Computed values

| Compound | Space group | System | Functional | Work function φ [eV] |
|---|---|---|---|---|
| Au2Cu8Si(20-1) slab | C2/m | - | DFT-r2SCAN | 4.8 |
| GaNSr2(011) slab | Cmcm | - | DFT-r2SCAN | 2.2 |
| Zr3N | P6322 | (11-22) surface | DFT-r2SCAN | 3.1 |
| Heusler GaNi2Ti(110) slab | Fm-3m | no spin | DFT-PBEsol | 4.4 |